Formula & Symmetry & Method & Mean V-site bond distance (CN = 14) [Å] \\
\hline
monoclinic TiV & P2$_{1}$/m & DFT-PBEsol & 2.843 \\